DFT results

film of KZnF3(100) [Pm-3m] on Ba3MgNb2O9(01-11) [P-3m1] | r2SCAN+rVV10 with HSE06 band edges | valence band offset ΔE_v (positive if lower in Ba3MgNb2O9): -1.64 eV | conduction band offset ΔE_c (positive if lower in Ba3MgNb2O9): 0.484 eV
P63mc GaN(10-10) on Pnnm InS(101) | r2SCAN+rVV10 with HSE06 band edges | valence band offset ΔE_v (positive if lower in InS): -1.14 eV | conduction band offset ΔE_c (positive if lower in InS): 0.175 eV
film of CaF2(110) [Fm-3m] on ZnS(110) [F-43m] | r2SCAN+rVV10 with HSE06 band edges | valence band offset ΔE_v (positive if lower in ZnS): -4.32 eV | conduction band offset ΔE_c (positive if lower in ZnS): 1.77 eV
film of CdS(110) [F-43m] on BiScO3(010) [Cc] | r2SCAN+rVV10 with HSE06 band edges | valence band offset ΔE_v (positive if lower in BiScO3): 0.507 eV | conduction band offset ΔE_c (positive if lower in BiScO3): -0.969 eV
Fm-3m BaO(100) on Pnnm PtO2(110) | r2SCAN+rVV10 with HSE06 band edges | valence band offset ΔE_v (positive if lower in PtO2): 0.0586 eV | conduction band offset ΔE_c (positive if lower in PtO2): 1.17 eV
film of BaF2(110) [Fm-3m] on LiI(110) [Fm-3m], lattice match 3 | r2SCAN+rVV10 with HSE06 band edges | valence band offset ΔE_v (positive if lower in LiI): -3.47 eV | conduction band offset ΔE_c (positive if lower in LiI): 0.403 eV
film of AlN(10-10) [P63mc] on ZnO(10-10) [P63mc] | r2SCAN+rVV10 with HSE06 band edges | valence band offset ΔE_v (positive if lower in ZnO): 0.128 eV | conduction band offset ΔE_c (positive if lower in ZnO): 3.25 eV; vs measured: the interface of AlN with ZnO: valence band offset = 0.4 eV (in size, film, ZnO grown by plasma-enhanced MBE, XPS), conduction band offset = 3.3 eV (AlN's edge is the higher, film, ZnO grown by plasma-enhanced MBE, XPS)
film of Ga2O3(0001) [R-3c] on BN(0001) [P63/mmc] | r2SCAN+rVV10 with HSE06 band edges | valence band offset ΔE_v (positive if lower in BN): -0.0544 eV | conduction band offset ΔE_c (positive if lower in BN): -0.937 eV
film of Na2S(111) [Fm-3m] on SnSe(100) [Pnma] | r2SCAN+rVV10 with HSE06 band edges | valence band offset ΔE_v (positive if lower in SnSe): -1.25 eV | conduction band offset ΔE_c (positive if lower in SnSe): 1.35 eV
film of SrO(100) [Fm-3m] on HfO2(001) [Pbca], lattice match 2 | r2SCAN+rVV10 with HSE06 band edges | valence band offset ΔE_v (positive if lower in HfO2): 1.23 eV | conduction band offset ΔE_c (positive if lower in HfO2): -0.00851 eV
film of ZnO(11-20) [P63mc] on CaCN2(01-12) [R-3m] | r2SCAN+rVV10 with HSE06 band edges | valence band offset ΔE_v (positive if lower in CaCN2): -0.900 eV | conduction band offset ΔE_c (positive if lower in CaCN2): -3.23 eV
film of WO3(001) [P4/nmm] on GdTaO4(001) [P2/c] | r2SCAN+rVV10 with HSE06 band edges (remark: 4f levels left out) | valence band offset ΔE_v (positive if lower in GdTaO4): -0.526 eV | conduction band offset ΔE_c (positive if lower in GdTaO4): -4.46 eV
film of CuBr(110) [F-43m] on Ga2AsP(100) [P-4m2] [zincblende (110)] | r2SCAN+rVV10 with HSE06 band edges | valence band offset ΔE_v (positive if lower in Ga2AsP): -0.492 eV | conduction band offset ΔE_c (positive if lower in Ga2AsP): -0.0648 eV
film of KMgF3(100) [Pm-3m] on Cu2WS4(001) [I-42m] | r2SCAN+rVV10 with HSE06 band edges | valence band offset ΔE_v (positive if lower in Cu2WS4): -2.56 eV | conduction band offset ΔE_c (positive if lower in Cu2WS4): 4.93 eV
P63/mmc InGaO3(11-20) on F-43m CdS(110) | r2SCAN+rVV10 with HSE06 band edges | valence band offset ΔE_v (positive if lower in CdS): -1.31 eV | conduction band offset ΔE_c (positive if lower in CdS): -0.124 eV
film of MgS(100) [Fm-3m] on In2S3(001) [I41/amd] | r2SCAN+rVV10 with HSE06 band edges | valence band offset ΔE_v (positive if lower in In2S3): 0.235 eV | conduction band offset ΔE_c (positive if lower in In2S3): 2.14 eV